Computed values

Task: estimate the r²SCAN result for an H atom (neighbours In at 1.83 Å (which has 4 O), In at 2.16 Å (4 O), In at 2.21 Å (5 O); nearest O at 2.55 and 2.81 Å) at an O vacancy holding one H (charge +1; as H on metal; the missing O was bonded to 3 In; nearest metals In at 1.9 Å, In at 2.1 Å, In at 2.1 Å, Zn at 3.2 Å and Zn at 3.4 Å) in low-density a-InGaZnO4 model with ρ = 4.75 g·cm⁻³ (remark: such values missed their lab check, which had only other elements; a learned potential made the glass).
Answer: nuclear quadrupole coupling constant C_Q of ²H 0.046 MHz and ηQ 0.65